Compound & Symmetry & Functional & Result \\
\hline
Sr2NiAs3 & Fmmm, no. 69 & r2SCAN & Sr 4d projected DOS at the Fermi level (states/eV per Sr atom) 0.24; Ni 3d projected DOS at the Fermi level (states/eV per Ni atom) 0.70; As 4s projected DOS at the Fermi level (states/eV per As atom) 0.031; As 4p projected DOS at the Fermi level (states/eV per As atom) 0.45 \\
Rb2MoOCl5 & I4mm & r²SCAN+U+rVV10 & in-plane (ab) electron effective mass 7.1 m0; electron effective mass along c 3.8 m0 \\